DFT results

LAK on r2SCAN geometries gives an O atom (bonded to 4 In at 2.11 to 2.32 Å) in non-crystalline In-Zn oxide of metal composition In:Zn = 1:2 (defect-free, quenched sample 1) (remark: such values missed their lab check; a learned potential made the glass) a ¹⁷O quadrupolar coupling constant C_Q of -1.91 MHz.
CCSD(T)//ωB97X-D3(BJ) gives the gas-phase dissociative ionization e⁻ + ClF → Cl⁺ + F + 2 e⁻ (remark: not checked against measurements) a thermochemical threshold at 0 K of 15.43 eV.
HSE06 ΔSCF on r2SCAN+rVV10 geometries gives a surface Si atom (bonded to 3 Si, and to C of the adsorbate; 2.0 Å below the adsorbate-free surface's top heavy atom) beside reacted InMe3 (split into C2H6ClIn (with Cl from the slab, with no bond to the surface) and CH3 (on Si)) on Si(111), with one Cl on each top Si atom (coverage 0.87 per nm²) (remark: its lab check passed, but had no case like this; other products may be lower) a Si 2p3/2 core-level binding energy (CLBE, from the surface's pre-adsorption vacuum level, aligned to one measured peak) of 105.23 eV and a XPS chemical shift of Si 2p3/2 from the substrate component of 0.00 eV.
TASK on r2SCAN geometries predicts that 3C-SiC (F-43m) with Sb on 1.56% of the Si sites (7.6×10²⁰ cm⁻³) (periodic array of neutral dopants, at the undoped r2SCAN lattice, no spin-orbit coupling) (remark: not checked against measurements) has an EF − E_CBM of 0.447 eV.
TASK gives O interstitial near the SiO2/Si3N4 interface (5.5 Å into the amorphous SiO2 from interface 1, bonded to 2 Si at charge 0, bonded to 2 Si at charge -2) (remark: one site in one model; the defect moves or rebonds away from this site; not converged with the cell's size; its depth differs with its charge; the same calculation in HSE06 missed its lab check) a thermodynamic transition level ε(0/-2) relative to the valence band maximum of amorphous Si3N4 of 1.01 eV.
DFT-HSE06 predicts that a Ge dopant on a Si site complexed with an Al dopant on a Si site in alpha-quartz SiO2 (P3221) (charge 0, spin 1/2, about C1 symmetry, nucleus: O with 1 Ge at 1.80 Å and 1 Al at 1.84 Å, with the most spin) (remark: HSE06, which gave the structure, may spread the hole too far) has an oxygen-17 hyperfine interaction tensor eigenvalue closest to zero of 69.3 MHz, a ¹⁷O A-tensor eigenvalue of intermediate magnitude of 71.5 MHz, a largest-magnitude principal value of the ¹⁷O hyperfine tensor of -273 MHz and a core correction A1c to the ¹⁷O Fermi-contact hyperfine coupling of 96.8 MHz.
DFT-r2SCAN gives YRhGa (Pnma) (axes b < a < c) a length of lattice vector a of 6.799 Å, a b lattice parameter of 4.316 Å and a length of lattice vector c of 7.702 Å.
ωB97X-D3(BJ) predicts that gaseous SiI(NMe2)⁺ (doublet, cation of: (dimethylamido)iodosilicon) has a Hirshfeld charge q(Si) of 0.54 e, a Hirshfeld charge q(I) of 0.24 e, a Hirshfeld (stockholder) charge on the dimethylamido moiety of 0.22 e, an integrated spin density on the Si atom (Hirshfeld partitioning) of 0.67, an integrated spin density on the I atom (Hirshfeld partitioning) of 0.25 and a Hirshfeld spin population on the dimethylamido ligand of 0.08.